Simulation summary

thallium cobalt trichloride (TlCoCl₃) (#194), udud magnetic order by DFT-LDA -> magnetic moment 0.00 μB per atom
Y₆N₅F (#12), (001) plane strained biaxially by +1% by r2SCAN meta-GGA -> lattice constant a 6.067 Å, lattice constant b 10.50 Å, lattice constant c 5.976 Å, density 5.776 g/cm³, mean distance to the nearest neighbour 2.377 Å, shortest distance from N to its first shell of neighbours 2.326 Å
Sn₂Mg₃S₂Te₃ (#160) by HSE06 hybrid DFT -> theoretical smallest direct gap 1.037 eV
KHBr₂ (#140) by GW (G0W0@r2SCAN) -> theoretical band gap 6.95 eV
indium bismuthide (InBi) (#187), ε_[0001] = -1%, uniaxial by r2SCAN meta-GGA (remark: doubtful) -> longest distance from In to its first shell of neighbours 3.539 Å
RhAuO₂ (#166), applied [1-100]–[0001] shear of +1.8% by BLYP (remark: doubtful) -> electron effective mass 0.49 electron masses
Ga₄La₅ (#12) by DFT (PBEsol) (remark: without LO-TO splitting) -> highest zone-center phonon 191 cm⁻¹
In₃Ru (#136), +3% (110) biaxial strain, out-of-plane dimension fixed by CAM-B3LYP -> theoretical band gap 2.67 eV
Ga₃Al₂N₃As₂ (#5) by r2SCAN meta-GGA (remark: doubtful) -> hole mass (harmonic mean over directions) 1.844 m_e
Hf₆CN₅ (#12), ε_[010] = -0.8%, uniaxial by DFT (PBEsol) -> longest distance from Hf to its first shell of neighbours 2.286 Å, mean transverse strain 0.218 %
AgCo4 (I4/m), on the lattice of RhCo4 by r2SCAN meta-GGA -> magnetic moment 1.44 μB per atom
sodium hexafluorostannate (Na₂SnF₆) (#162) by HSE06+BSE -> binding energy of the lowest direct exciton 2.904 eV, energy of the lowest bright exciton 5.089 eV, refractive index at 589 nm with excitons 1.473
TlIn4I5 (R-3m) by HSE06 hybrid DFT -> elastic constant C33 17.90 GPa, elastic constant C44 10.43 GPa, Poisson's ratio (Hill average) 0.314, longitudinal speed of sound in a polycrystal 2.101 km/s, transverse speed of sound in a polycrystal 1.095 km/s, elastic Debye temperature 103.5 K
VGaF3 (Pm-3m), +2% biaxial strain in the (001) plane by SevenNet-0 (machine-learned potential) -> energy relative to the unstrained cell 4.147 meV/atom, mean in-plane stress, positive in tension 2.276 GPa
MgNi₂AgSc₄ (#166) by HISS -> density of states within about 0.2 eV of the Fermi level 0.603 states/eV per atom
WSnO₅ (#5) by DFT (PBEsol) -> volume 11.9 Å³ per atom